Computed values

## Nb2Si3C3Sn2 [P3m1]
rev-vdW-DF2 results
volume: 15.4 Å³/atom

## HfMgSb2 [R-3m]
PBE results
density of states within about 0.2 eV of the Fermi level: 0.315 states/eV per atom
mean Fermi velocity: 6.076 10⁵ m/s

## InAl2Ni [P2/m], -2.4% biaxial strain in the (001) plane
PET-OMAD-S (machine-learned potential) results
volume: 15.9 Å³/atom

## BiNaS2 [R-3m], +3% uniaxial strain along [11-20]
PBEsol results
lattice constant c: 19.98 Å
density: 5.172 g/cm³
mean distance to the nearest neighbour: 2.837 Å
shortest distance from S to its first shell of neighbours: 2.818 Å
longest distance from S to its first shell of neighbours: 2.936 Å
mean transverse strain: -0.843 %

## MoW [R-3m]
vdW-DF2 results
volume: 16.9 Å³/atom

## SnCs2GeI6 [P4/m]
PBE results
mean electron mass: 0.13 m_e

## Nb4C3N [Pmm2]
r2SCAN results
density: 7.691 g/cm³
mean distance to the nearest neighbour: 2.249 Å

## GeSc2SeTe3 [Imm2], -3.6% biaxial strain in the (001) plane
SevenNet-l3i5 (machine-learned potential) results
energy relative to the unstrained cell: 27.36 meV/atom
mean in-plane stress, positive in tension: -4.441 GPa